Calculated properties

Hf0.25Zr0.75O2 in the tetragonal P42/nmc phase with 6.25% silicon substitution on the cation sublattice, 0 GPa, Zr23Hf7Si2O64 quasirandom supercell, single configuration by r2SCAN+rVV10 -> effective coordination number of Si 4.0, mean bond length of Si 1.675 Å, effective coordination number of Zr 6.4, mean bond length of Zr 2.137 Å, effective coordination number of Hf 6.5, mean bond length of Hf 2.129 Å
ZB Al0.75Sc0.25N containing 8.33% magnesium and 8.33% silicon (cation basis), 0 GPa, Al28Sc12Si4Mg4N48 quasirandom supercell, single configuration by r2SCAN+rVV10 -> effective coordination number of Si 3.9, mean bond length of Si 1.782 Å, effective coordination number of N 3.7, mean bond length of N 1.923 Å